Computed values

PbMnO₃ in P6₃mc by r2SCAN+U → net magnetic moment μ 0.0 μB/atom
Sc₈Ti₃₁RuN₄₀ in P4/m by r²SCAN → net magnetic moment μ 0.0 μB/atom
Hf₄Nb₆InSn₄C₈ in P2/m by r²SCAN → net magnetic moment μ 0.0 μB/atom
IrPt₅ZnAl in P4/mmm by r²SCAN → net magnetic moment μ 0.0 μB/atom
SrGeOSe₂ in P2₁2₁2₁ by r2SCAN+rVV10 → net magnetic moment μ 0.0 μB/atom
Ta₂Ge₃ in I4/mmm by r²SCAN → net magnetic moment μ 0.0 μB/atom
Nb2B3 in Cmcm by r²SCAN → net magnetic moment μ 0.0 μB/atom
ScRh₃Ge₂ in P3̄m1 by r²SCAN → net magnetic moment μ 0.0 μB/atom
Cs₂Cu₂SnO₄ in C2/c by r²SCAN → net magnetic moment μ 0.0 μB/atom
AlB₄C₆N₂ in Amm2 by r²SCAN → net magnetic moment μ 0.0 μB/atom
GaSnTaO₆ in Pbcn by HSE → net magnetic moment μ 0.0 μB/atom
BaPt₅₀ in I4/m by r²SCAN (remark: the magnetic order is undecided) → net magnetic moment μ 0.2 μB/atom